{"compound": "polar orthorhombic (Pca21) Hf0.5Zr0.5O2 with Al on 6.25% of the cation sites and compensating vacancies on 1.56% of the O sites", "system": "(111) film at +1% biaxial strain, one quasi-random Hf15Zr15Al2O63 cell, single domain, axis 1 the long one and 3 along the polarization as counted from fluorite", "method": "r2SCAN meta-GGA", "remark": "not checked against measurements", "elastic tensor component C44 [GPa]": 72, "elastic tensor component C55 [GPa]": 41, "elastic tensor component C66 [GPa]": 87}
{"compound": "polar orthorhombic (Pca21) HfO2 with La on 6.25% of the cation sites and compensating vacancies on 1.56% of the O sites", "system": "(111) film at +1% biaxial strain, one quasi-random Hf30La2O63 cell, single domain, axis 1 the long one and 3 along the polarization as counted from fluorite", "method": "r²SCAN+rVV10", "remark": "not checked against measurements", "elastic tensor component C44 [GPa]": 88, "elastic tensor component C55 [GPa]": 77, "elastic tensor component C66 [GPa]": 113}
{"compound": "Hf0.25Zr0.75O2 (Pca2₁) doped with Ce at 6.25% of the cation sublattice", "system": "stress-free, one quasi-random Zr23Hf7Ce2O64 cell, single domain, axis 1 the long one and 3 along the polarization as counted from fluorite", "method": "HSE06 hybrid DFT", "remark": "not checked against measurements", "elastic tensor component C44 [GPa]": 89, "elastic tensor component C55 [GPa]": 79, "elastic tensor component C66 [GPa]": 118}
{"compound": "polar Pca2₁ phase of HfO2 with 3.12 cat.% Al and F on 1.56% of anion sites", "system": "stress-free, one quasi-random Hf31AlO63F cell, single domain, axis 1 the long one and 3 along the polarization as counted from fluorite", "method": "r²SCAN+rVV10", "remark": "not checked against measurements", "elastic tensor component C44 [GPa]": 95, "elastic tensor component C55 [GPa]": 92, "elastic tensor component C66 [GPa]": 133}
{"compound": "Pca21-phase HfO2 doped with 3.12% Gd and 3.12% Sc (cation-site basis) and containing 1.56% compensating O vacancies (O-site basis)", "system": "stress-free, one quasi-random Hf30GdScO63 cell, single domain, axis 1 the long one and 3 along the polarization as counted from fluorite", "method": "DFT (PBEsol)", "remark": "not checked against measurements", "elastic tensor component C44 [GPa]": 84, "elastic tensor component C55 [GPa]": 83, "elastic tensor component C66 [GPa]": 120}
{"compound": "polar orthorhombic (Pca21) ZrO2 with Nd on 6.25% of the cation sites and compensating vacancies on 1.56% of the O sites", "system": "stress-free, one quasi-random Zr30Nd2O63 cell, single domain, axis 1 the long one and 3 along the polarization as counted from fluorite", "method": "DFT-LDA", "remark": "not checked against measurements", "elastic tensor component C44 [GPa]": 81, "elastic tensor component C55 [GPa]": 80, "elastic tensor component C66 [GPa]": 112}
{"compound": "polar orthorhombic (Pca21) ZrO2 with Lu on 6.25% of the cation sites and compensating vacancies on 1.56% of the O sites", "system": "(001) film at +2% biaxial strain, one quasi-random Zr30Lu2O63 cell, single domain, axis 1 the long one and 3 along the polarization as counted from fluorite", "method": "DFT (PBEsol)", "remark": "not checked against measurements", "elastic tensor component C44 [GPa]": 72, "elastic tensor component C55 [GPa]": 59, "elastic tensor component C66 [GPa]": 88}
{"compound": "Pca21-phase ZrO2 doped with 6.25% Y and 6.25% Gd (cation-site basis) and containing 3.12% compensating O vacancies (O-site basis)", "system": "stress-free, one quasi-random Zr28Y2Gd2O62 cell, single domain, axis 1 the long one and 3 along the polarization as counted from fluorite", "method": "r²SCAN+rVV10", "remark": "not checked against measurements; a more distorted form of the stress-free polar phase is lower", "elastic tensor component C44 [GPa]": 70, "elastic tensor component C55 [GPa]": 66, "elastic tensor component C66 [GPa]": 98}
{"compound": "polar orthorhombic (Pca21) HfO2 with Y on 6.25% of the cation sites, Gd on 6.25% of the cation sites and compensating vacancies on 3.12% of the O sites", "system": "stress-free, one quasi-random Hf28Y2Gd2O62 cell, single domain, axis 1 the long one and 3 along the polarization as counted from fluorite", "method": "DFT-LDA", "remark": "not checked against measurements", "elastic tensor component C44 [GPa]": 76, "elastic tensor component C55 [GPa]": 62, "elastic tensor component C66 [GPa]": 106}
{"compound": "polar orthorhombic (Pca21) ZrO2 with Sr on 6.25% of the cation sites and Mo on 6.25% of the cation sites", "system": "stress-free, one quasi-random Zr28Sr2Mo2O64 cell, single domain, axis 1 the long one and 3 along the polarization as counted from fluorite", "method": "r2SCAN meta-GGA", "remark": "not checked against measurements; the polar phase is strongly distorted", "elastic tensor component C44 [GPa]": 52, "elastic tensor component C55 [GPa]": 42, "elastic tensor component C66 [GPa]": 78}
{"compound": "Hf0.5Zr0.5O2 (Pca2₁) doped with Ce at 12.5% of the cation sublattice", "system": "(001) film at +2% biaxial strain, one quasi-random Hf14Zr14Ce4O64 cell, single domain, axis 1 the long one and 3 along the polarization as counted from fluorite", "method": "DFT-LDA", "remark": "not checked against measurements", "elastic tensor component C44 [GPa]": 81, "elastic tensor component C55 [GPa]": 73, "elastic tensor component C66 [GPa]": 101}
{"compound": "orthorhombic Pca2₁ HfO2", "system": "(101) film at -2% biaxial strain, single domain, axis 1 the long one and 3 along the polarization as counted from fluorite", "method": "r2SCAN meta-GGA", "remark": "not checked against measurements", "elastic tensor component C44 [GPa]": 103, "elastic tensor component C55 [GPa]": 102, "elastic tensor component C66 [GPa]": 150}
{"compound": "polar orthorhombic (Pca21) ZrO2 with Tm on 18.8% of the cation sites and compensating vacancies on 4.69% of the O sites", "system": "stress-free, one quasi-random Zr26Tm6O61 cell, single domain, axis 1 the long one and 3 along the polarization as counted from fluorite", "method": "HSE06 hybrid DFT", "remark": "not checked against measurements; the polar phase is strongly distorted", "elastic tensor component C44 [GPa]": 64, "elastic tensor component C55 [GPa]": 58, "elastic tensor component C66 [GPa]": 67}
{"compound": "polar orthorhombic (Pca21) ZrO2 with Y on 12.5% of the cation sites and compensating vacancies on 3.12% of the O sites", "system": "stress-free, one quasi-random Zr28Y4O62 cell, single domain, axis 1 the long one and 3 along the polarization as counted from fluorite", "method": "r²SCAN+rVV10", "remark": "not checked against measurements; a more distorted form of the stress-free polar phase is lower", "elastic tensor component C44 [GPa]": 71, "elastic tensor component C55 [GPa]": 68, "elastic tensor component C66 [GPa]": 99}
{"compound": "Pca21-phase ZrO2 doped with 6.25% Gd and 6.25% Ga (cation-site basis) and containing 3.12% compensating O vacancies (O-site basis)", "system": "stress-free, one quasi-random Zr28Gd2Ga2O62 cell, single domain, axis 1 the long one and 3 along the polarization as counted from fluorite", "method": "HSE06 hybrid DFT", "remark": "not checked against measurements", "elastic tensor component C44 [GPa]": 68, "elastic tensor component C55 [GPa]": 26, "elastic tensor component C66 [GPa]": 82}
{"compound": "polar orthorhombic (Pca21) ZrO2 with Al on 3.12% of the cation sites, Sc on 3.12% of the cation sites and compensating vacancies on 1.56% of the O sites", "system": "stress-free, one quasi-random Zr30AlScO63 cell, single domain, axis 1 the long one and 3 along the polarization as counted from fluorite", "method": "DFT-LDA", "remark": "not checked against measurements", "elastic tensor component C44 [GPa]": 71, "elastic tensor component C55 [GPa]": 76, "elastic tensor component C66 [GPa]": 113}
{"compound": "polar orthorhombic (Pca21) HfO2 with Ca on 3.12% of the cation sites and compensating vacancies on 1.56% of the O sites", "system": "(001) film at -1% biaxial strain, one quasi-random Hf31CaO63 cell, single domain, axis 1 the long one and 3 along the polarization as counted from fluorite", "method": "r2SCAN meta-GGA", "remark": "not checked against measurements", "elastic tensor component C44 [GPa]": 94, "elastic tensor component C55 [GPa]": 92, "elastic tensor component C66 [GPa]": 133}
{"compound": "polar orthorhombic Hf0.5Zr0.5O2 (space group Pca2_1) with 12.5% of the cations replaced by Sc and 12.5% by Nb", "system": "stress-free, one quasi-random Hf12Zr12Sc4Nb4O64 cell, single domain, axis 1 the long one and 3 along the polarization as counted from fluorite", "method": "r2SCAN meta-GGA", "remark": "not checked against measurements", "elastic tensor component C44 [GPa]": 87, "elastic tensor component C55 [GPa]": 80, "elastic tensor component C66 [GPa]": 121}
{"compound": "polar orthorhombic (Pca21) ZrO2 with Ge on 3.12% of the cation sites and uncompensated vacancies on 1.56% of the O sites", "system": "stress-free, one quasi-random Zr31GeO63 cell, single domain, axis 1 the long one and 3 along the polarization as counted from fluorite", "method": "DFT-LDA", "remark": "not checked against measurements", "elastic tensor component C44 [GPa]": 82, "elastic tensor component C55 [GPa]": 87, "elastic tensor component C66 [GPa]": 117}
{"compound": "polar orthorhombic (Pca21) ZrO2 with Y on 12.5% of the cation sites and Mo on 6.25% of the cation sites", "system": "stress-free, one quasi-random Zr26Y4Mo2O64 cell, single domain, axis 1 the long one and 3 along the polarization as counted from fluorite", "method": "DFT-LDA", "remark": "not checked against measurements", "elastic tensor component C44 [GPa]": 79, "elastic tensor component C55 [GPa]": 77, "elastic tensor component C66 [GPa]": 110}
{"compound": "Pca21-phase HfO2 doped with 6.25% Y and 3.12% Ti (cation-site basis) and containing 1.56% compensating O vacancies (O-site basis)", "system": "stress-free, one quasi-random Hf29Y2TiO63 cell, single domain, axis 1 the long one and 3 along the polarization as counted from fluorite", "method": "HSE06 hybrid DFT", "remark": "not checked against measurements", "elastic tensor component C44 [GPa]": 88, "elastic tensor component C55 [GPa]": 72, "elastic tensor component C66 [GPa]": 119}
{"compound": "polar orthorhombic (Pca21) HfO2 with Sc on 6.25% of the cation sites and compensating vacancies on 1.56% of the O sites", "system": "(111) film at +1% biaxial strain, one quasi-random Hf30Sc2O63 cell, single domain, axis 1 the long one and 3 along the polarization as counted from fluorite", "method": "r²SCAN+rVV10", "remark": "not checked against measurements", "elastic tensor component C44 [GPa]": 88, "elastic tensor component C55 [GPa]": 83, "elastic tensor component C66 [GPa]": 122}
{"compound": "polar orthorhombic (Pca21) ZrO2 with Ca on 3.12% of the cation sites and compensating vacancies on 1.56% of the O sites", "system": "(111) film at +3% biaxial strain, one quasi-random Zr31CaO63 cell, single domain, axis 1 the long one and 3 along the polarization as counted from fluorite", "method": "r2SCAN meta-GGA", "remark": "not checked against measurements; the polar phase is strongly distorted", "elastic tensor component C44 [GPa]": 59, "elastic tensor component C55 [GPa]": 14, "elastic tensor component C66 [GPa]": 60}
{"compound": "polar orthorhombic (Pca21) Hf0.5Zr0.5O2 with Y on 12.5% of the cation sites and compensating vacancies on 3.12% of the O sites", "system": "(001) film at +2% biaxial strain, one quasi-random Hf14Zr14Y4O62 cell, single domain, axis 1 the long one and 3 along the polarization as counted from fluorite", "method": "DFT-LDA", "remark": "not checked against measurements", "elastic tensor component C44 [GPa]": 73, "elastic tensor component C55 [GPa]": 59, "elastic tensor component C66 [GPa]": 91}
{"compound": "Hf0.25Zr0.75O2 (Pca2₁) doped with Ge at 3.12% of the cation sublattice", "system": "stress-free, one quasi-random Zr24Hf7GeO64 cell, single domain, axis 1 the long one and 3 along the polarization as counted from fluorite", "method": "HSE06 hybrid DFT", "remark": "not checked against measurements", "elastic tensor component C44 [GPa]": 86, "elastic tensor component C55 [GPa]": 72, "elastic tensor component C66 [GPa]": 112}
{"compound": "Pca21-phase Hf0.5Zr0.5O2 doped with 12.5% La and 6.25% Ge (cation-site basis) and containing 3.12% compensating O vacancies (O-site basis)", "system": "stress-free, one quasi-random Hf13Zr13La4Ge2O62 cell, single domain, axis 1 the long one and 3 along the polarization as counted from fluorite", "method": "r2SCAN meta-GGA", "remark": "not checked against measurements", "elastic tensor component C44 [GPa]": 54, "elastic tensor component C55 [GPa]": 46, "elastic tensor component C66 [GPa]": 79}
{"compound": "polar orthorhombic (Pca21) Hf0.5Zr0.5O2 with Lu on 6.25% of the cation sites and compensating vacancies on 1.56% of the O sites", "system": "(111) film at -2% biaxial strain, one quasi-random Hf15Zr15Lu2O63 cell, single domain, axis 1 the long one and 3 along the polarization as counted from fluorite", "method": "DFT (PBEsol)", "remark": "not checked against measurements", "elastic tensor component C44 [GPa]": 82, "elastic tensor component C55 [GPa]": 85, "elastic tensor component C66 [GPa]": 120}
{"compound": "polar orthorhombic (Pca21) Hf0.5Zr0.5O2 with Sb on 12.5% of the cation sites and compensating vacancies on 3.12% of the O sites", "system": "stress-free, one quasi-random Hf14Zr14Sb4O62 cell, single domain, axis 1 the long one and 3 along the polarization as counted from fluorite", "method": "HSE06 hybrid DFT", "remark": "not checked against measurements", "elastic tensor component C44 [GPa]": 75, "elastic tensor component C55 [GPa]": 38, "elastic tensor component C66 [GPa]": 89}
{"compound": "polar orthorhombic (Pca21) Hf0.5Zr0.5O2 with Y on 6.25% of the cation sites and compensating vacancies on 1.56% of the O sites", "system": "(001) film at -1% biaxial strain, one quasi-random Hf15Zr15Y2O63 cell, single domain, axis 1 the long one and 3 along the polarization as counted from fluorite", "method": "DFT-LDA", "remark": "not checked against measurements", "elastic tensor component C44 [GPa]": 86, "elastic tensor component C55 [GPa]": 89, "elastic tensor component C66 [GPa]": 128}
{"compound": "polar orthorhombic (Pca21) Hf0.5Zr0.5O2 with S on 3.12% of the anion sites", "system": "stress-free, one quasi-random Hf16Zr16O62S2 cell, single domain, axis 1 the long one and 3 along the polarization as counted from fluorite", "method": "DFT (PBEsol)", "remark": "not checked against measurements", "elastic tensor component C44 [GPa]": 74, "elastic tensor component C55 [GPa]": 88, "elastic tensor component C66 [GPa]": 124}
{"compound": "polar orthorhombic ZrO2 (space group Pca2_1) with 6.25% of the cations replaced by La and 3.12% by Mo", "system": "stress-free, one quasi-random Zr29La2MoO64 cell, single domain, axis 1 the long one and 3 along the polarization as counted from fluorite", "method": "DFT-LDA", "remark": "not checked against measurements", "elastic tensor component C44 [GPa]": 81, "elastic tensor component C55 [GPa]": 81, "elastic tensor component C66 [GPa]": 115}
{"compound": "polar orthorhombic (Pca21) ZrO2 with Nd on 12.5% of the cation sites and compensating vacancies on 3.12% of the O sites", "system": "stress-free, one quasi-random Zr28Nd4O62 cell, single domain, axis 1 the long one and 3 along the polarization as counted from fluorite", "method": "HSE06 hybrid DFT", "remark": "not checked against measurements; the polar phase is strongly distorted", "elastic tensor component C44 [GPa]": 68, "elastic tensor component C55 [GPa]": 54, "elastic tensor component C66 [GPa]": 74}